DFT results

CCHC adsorbed on Rh(111) by rev-vdW-DF2 → nearest-neighbour C_ads–Rh_surf distance 1.95 Å, d(C–C) in the adsorbate 1.46 Å, intra-adsorbate C–H bond length 1.09 Å